Calculated properties

We ran GGA-PBEsol on diffusion of the pair of substitutional Si and a vacancy on Al sites along the Σ5 (310)[001] symmetric tilt grain boundary in θ-CuAl2 (remark: not checked against measurements) and found that its segregation energy from the same defect in bulk CuAl2 (negative if bound) is -1.07 eV.